Compound	Space group	Case	Method	Median free path (heat carriers) [nm]	Median speed (heat carriers) [km/s]	Median lifetime (heat carriers) [ps]
Sc3In3HfSe8	R-3m	at 300 K	r2SCAN+rVV10	3.8	1.8	2.8